First-principles data

formula; case; method; remark; minimum O-Ga distance between adsorbate O and surface Ga [angstrom]; largest change in O–H bond distance upon adsorption [angstrom]
OH on GaN(0001) with 75% of the top-layer Ga atoms bonded to H; not dissociated, surface concentration 0.95E14 cm-2; r²SCAN+rVV10; "a self-trapped state could be lower; the gap nearly closes, so it's sensitive to the cell and method; the slab has an unscreened polarization field; at best metastable, as a reacted form is lower in r2SCAN+rVV10; a bond of the surface opens"; 1.80; -0.012